At the r2SCAN level, IrPtZn6 in Fmmm, #69 shows a DOS at the Fermi level of 0.31 per eV per atom. At the r2SCAN+rVV10 level, NiZrTe2 in Cmce shows a DOS at the Fermi level of 0.21 per eV per atom.